Simulation summary

B2 KCl(110) surface (space group Pm-3m, #221), film 10.9 angstroms in thickness
functional: DFT-PBE
E_surf: 0.18 J/m^2
lab value: KCl (Fm-3m): mean surface energy = 0.11 J/m² (298 K)

rhombohedral indium aluminum arsenide (In4AlAs5) (space group R3m, #160), (11-20) surface plane, film 8.5 angstroms in thickness
functional: DFT-PBEsol
E_surf: 0.55 J/m^2